We ran GGA-PBEsol on orthorhombic Fe2CoPtB2 (Fmm2) and found that its lattice parameter a is 4.317 angstrom, its unit-cell parameter b is 7.154 angstrom and its cell length c is 7.430 angstrom.

We ran r2SCAN+SOC on the tetragonal NbV2Mo(110) surface (P4/mmm) (8.7 Å film) and found that its surface energy is 2.51 J/m².

We ran GGA-PBEsol on a vanadium dopant on a hafnium site in tetragonal Ba2HfO4 (I4/mmm) (1 in 5) and found that its largest local magnetic moment (spin contribution) is 0.900 μ_B.

We ran LDA+U on tetragonal BaEu3H4Cl4 (I4mm) and found that its net magnetic moment μ is 1.75 μB/atom.

When the (11-20) surface of Li3CuCl4 (R3m) (3.8 Å film) is calculated with HSE06, the mean nearest-neighbour distance is 2.195 angstrom, the height difference between the highest and lowest nuclei in the film is 2.358 angstrom and the min. internuclear distance is 2.119 angstrom.

When the tetragonal Pd2AgGa(110) surface (P4/mmm) (6.2 Å film) is calculated with HSE06, the theoretical energy band gap is 0.00 eV.

When orthorhombic TaMoRuRh5 (Amm2) is calculated with HSE06, the volume is 14.0 Å^3/atom.

We ran GGA-PBEsol on the rhombohedral Fe3SnGe(10-11) surface (R-3m) (8.5 Å film) and found that its theoretical energy band gap is 0.00 eV.

We ran r²SCAN on the trigonal HgZn2S3(11-20) surface (P3m1) (7.8 Å film) and found that its E_vac − E_VBM is 6.16 eV.

We ran HSE06 on the (100) surface of Hf3P (I-4) (10.6 Å film) and found that its theoretical energy band gap is 0.00 eV.

When the F_i (q = 0) defect in trigonal CaInVF6 (P312) (27-atom cell) is calculated with GGA-PBEsol, the maximum change in position of a host atom is 0.703 angstrom.

We ran LDA on the Ga_In defect (11-fold site) in trigonal Ni4Ag3In3 (P-3m1) (1 in 9) (remark: doubtful: it includes the strain energy of another functional's geometry) and found that its substitutional energy is -0.06 eV.

We ran TASK on a sheet of NiO2 (R-3m) (1 layer) and found that its E_vac − E_VBM is 8.64 eV.

We ran GGA-PBEsol on Pd9NiSn2 (P4/mmm) (remark: not the ground state; doubtful) and found that its electronic DOS in a window of about ±0.4 eV centered on the Fermi energy is 1.062 states/eV per atom, its isotropic shear modulus μ (Hill approximation) is 52.13 GPa, its Young's modulus (Voigt–Reuss–Hill average) is 143.1 GPa, its elastic stiffness constant C11 is 224.8 GPa, its elastic stiffness constant C12 is 167.3 GPa and its elastic stiffness constant C13 is 169.4 GPa.

When the Zn_Cd (q = 0) defect (site 1 of 2) in orthorhombic ordered Cd0.75Zn0.25S (Amm2) (32-atom cell, from the pure elements) is calculated with r²SCAN, the defect formation energy is -0.24 eV.

We ran r²SCAN on Fe25Ir2 (Immm) (close pair) (remark: doubtful) and found that its total spin moment per cell is 67.49 μ_B.

We ran SevenNet-0 (machine-learned potential) on a neutral Zn vacancy (site 1 of 3) in MgZnO2 (Pmm2) (32-atom cell, from the pure elements) and found that its defect formation energy is 5.68 eV.

We ran GGA-PBEsol on the Si_Bi defect in monoclinic NiBiF5 (C2/c) (1 in 4) (remark: not the ground state) and found that its substitutional energy is -0.87 eV.

When BaMgZn2Ga2 (P-3m1) is calculated with HSE06, the electronic DOS in a window of about ±0.2 eV centered on the Fermi energy is 0.377 states/eV per atom.

We ran r²SCAN on the Ge_N defect in trigonal caesium nitrite (P3_121) (5.56% Ge) and found that its lattice parameter a is 5.983 angstrom, its cell length c is 7.917 angstrom, its ⟨d⟩ from the doped site to its 2 NNs is 1.693 angstrom and its per-atom volume change ΔV/V0 is 1.518 %.

When the tetragonal Sr2MnO3F(100) surface (P4/nmm) (7.6 Å film) is calculated with GGA-PBEsol (remark: not the ground state), the surface energy is 0.68 J/m².

We ran r²SCAN on a neutral Mg vacancy (site 1 of 4) in Mg4Sn3Ge3O16 (P3m1) (26-atom cell) and found that its average outward displacement of the defect's nearest neighbors is 0.165 angstrom and its maximum change in position of a host atom is 1.067 angstrom.

We ran r²SCAN on the V_S (q = 0) defect (site 2 of 2) in tetragonal CsNa2CuS2 (I4mm) (30-atom cell, from the pure elements) and found that its defect formation energy is 4.10 eV.

We ran r²SCAN on the Mo_Fe defect in rhombohedral Zr2Nb3Fe (R-3m) (1 in 4) and found that its lattice parameter a is 5.603 angstrom, its cell length c is 12.48 angstrom, its ⟨d⟩ from the doped site to its 6 NNs is 2.717 angstrom and its per-atom volume change ΔV/V0 is 1.393 %.